crystal & space group & case & theory & remark & result & experiment \\
\hline
InScAlN3 & P3m1 & on the lattice of InGaAlN3 & DFT (PBE) & - & m_h* (harmonic average over directions) 0.616 m₀ & - \\
GeSi2O6 & C2 & -0.5% biaxial strain in the (001) plane & r2SCAN meta-GGA & doubtful & m_h* (harmonic average over directions) 3.368 m₀ & - \\
GaBN2 & P3m1 & - & DFT-LDA & - & m_h* (harmonic average over directions) 0.731 m₀ & - \\
BiNbC2 & P63mc & at 1 GPa & DFT-LDA & doubtful: the gap is so narrow that the bands may be inverted & m_h* (harmonic average over directions) 0.320 m₀ & - \\
zinc-blende GaN & F-43m & +2.25% uniaxial strain along [001] & DFT-LDA & - & m_h* (harmonic average over directions) 0.330 m₀ & unstrained GaN (P63mc): hole mass = 0.6 m_e (density-of-states) \\
LaAlTa2Se8 & C2 & - & DFT (PBE) & doubtful: the gap is so narrow that the bands may be inverted & m_h* (harmonic average over directions) 0.280 m₀ & - \\
ordered Ba0.5Sr0.5TiO3 & Pm & +1.5% uniaxial strain along [010] & DFT (PBEsol) & doubtful: the cells may differ in a second way, such as a distortion that only some of them made, so their differences needn't come from the stated change & m_h* (harmonic average over directions) 1.149 m₀; strain energy per atom 2.129 meV/atom; σ (uniaxial, tension positive) 3.640 GPa & - \\
SnPtS4 & - & atomically thin sheet & DFT-LDA & - & m_h* (harmonic average over directions) 0.455 m₀ & - \\
MgZn3Cd2O6 & Cm & +2% biaxial strain in the (100) plane & PW91 & - & m_h* (harmonic average over directions) 0.417 m₀; strain energy per atom 4.211 meV/atom; mean in-plane normal stress in the tension-positive convention 2.606 GPa & - \\
InGa3N4 & Amm2 & -1.5% biaxial strain in the (010) plane, other dimensions held & GLLB-SC & - & m_h* (harmonic average over directions) 0.384 m₀ & - \\
ScSi2TaO8 & I-4m2 & - & DFT (PBEsol) & doubtful & m_h* (harmonic average over directions) 2.491 m₀ & - \\
ordered GeS0.25Se0.25Te0.5 & Pm & - & optB88-vdW & - & m_h* (harmonic average over directions) 0.259 m₀; G_VRH 19.03 GPa; Young's modulus (Voigt–Reuss–Hill average) 48.01 GPa; Voigt-Reuss-Hill Poisson ratio ν_VRH 0.262 & - \\
YGa2N3 & P3m1 & - & DFT (PBEsol) & doubtful & m_h* (harmonic average over directions) 1.112 m₀ & - \\
orthorhombic Ca2Si & Pnma & -3% uniaxial strain along [010], other dimensions held & DFT (PBEsol) & doubtful: the gap is so narrow that the bands may be inverted & m_h* (harmonic average over directions) 0.456 m₀ & - \\
KBaZrNbO6 & F-43m & - & SCAN & doubtful & m_h* (harmonic average over directions) 1.404 m₀ & - \\
ordered SrZr0.5Ti0.5O3 & I4/m & -0.75% uniaxial strain along [110] & DFT (PBEsol) & doubtful & m_h* (harmonic average over directions) 2.042 m₀ & - \\
Ca3SeTe2 & P-6m2 & - & DFT (PBE) & - & m_h* (harmonic average over directions) 0.463 m₀; G_VRH 22.65 GPa; Young's modulus (Voigt–Reuss–Hill average) 57.04 GPa; C11 67.32 GPa; C12 24.82 GPa & - \\
KHgAs3O6 & R3 & - & DFT-LDA & doubtful & m_h* (harmonic average over directions) 0.910 m₀ & - \\
MgZr2O5 & Cmcm & +1.5% biaxial strain in the (001) plane, other dimensions held & DFT (PBE) & doubtful & m_h* (harmonic average over directions) 1.117 m₀ & - \\
YAl3O6 & R3 & - & DFT (PBEsol) & doubtful & m_h* (harmonic average over directions) 1.028 m₀ & - \\
Pb2HfTiO6 & Pmm2 & - & DFT (PBE) & doubtful & m_h* (harmonic average over directions) 0.513 m₀ & - \\
Ca3NSb & Pm-3m & on the lattice of Ca3NBi & DFT (PBE) & - & m_h* (harmonic average over directions) 0.141 m₀ & - \\
SrPbTi2O6 & P4/mmm & -2% biaxial strain in the (001) plane & DFT (PBEsol) & - & m_h* (harmonic average over directions) 0.744 m₀; strain energy per atom 12.33 meV/atom; mean in-plane normal stress in the tension-positive convention -8.264 GPa & - \\
GeSi2N4 & Pm & +2% biaxial strain in the (001) plane, other dimensions held & DFT (PBE) & - & m_h* (harmonic average over directions) 1.178 m₀; mean in-plane normal stress in the tension-positive convention 9.365 GPa & - \\